compound & space group & system & theory & result \\
\hline
Gd2Si2O7 & C2/m & +0.75% biaxial strain in the (100) plane & rigid-ion Morse (force field) & strain energy 0.936 meV per atom; average of the two in-plane principal stresses (tension taken as positive) 1.452 GPa \\
M'-type LuTaO$_{4}$ & - & (100) biaxial strain, ε = +1.2% & r2SCAN & strain energy 2.567 meV per atom; average of the two in-plane principal stresses (tension taken as positive) 2.718 GPa \\
ordered ZnS$_{0.5}$Te$_{0.5}$ & #115 & +1.6% [001] uniaxial strain, lateral dimensions fixed & LDA & strain energy 1.562 meV per atom; σ$_{uniaxial}$ (tensile > 0) 1.417 GPa \\
ordered Sr$_{0.5}$Ca$_{0.5}$Sc$_{2}$O$_{4}$ & #216 & +2.25% biaxial (110) strain at constant perpendicular cell length & PBEsol & strain energy 13.02 meV per atom; average of the two in-plane principal stresses (tension taken as positive) 6.564 GPa \\